uncovered Cu(111) compared with a SiOCH surrogate, methylated amorphous SiO2 carrying 2.8 Si-bound CH3 and 1.4 OH per nm², initial uptake of triethylaluminium after the inhibitor (dimethylamino)trimethylsilane (100 Pa; a full layer wherever it stays), precursor at 10 Pa | transition-state theory on optB88-vdW//r2SCAN+rVV10 (no better than guessing on published processes) (remark: r2SCAN+rVV10 missed its lab check on sticking probabilities; first steps on ideal surfaces, not a film's selectivity; one patch of a glass that a learned potential made; the limits are for a further step that takes 1 s or no time; the slab may have a lower form; this approach missed its lab check on selectivity; uptake on Cu(111) may be too high) | lower limit of log10 of the uptake-rate ratio Cu(111)/SiOCH at 150 °C: 9.7 | lower limit of log10 of the uptake-rate ratio Cu(111)/SiOCH at 250 °C: 8.1 | lower limit of log10 of the uptake-rate ratio Cu(111)/SiOCH at 350 °C: 7.0 | maximum log10 ratio of uptake rates, Cu(111) over SiOCH, at 150 °C (upper bound): 11.6 | maximum log10 ratio of uptake rates, Cu(111) over SiOCH, at 250 °C (upper bound): 10.6 | maximum log10 ratio of uptake rates, Cu(111) over SiOCH, at 350 °C (upper bound): 9.9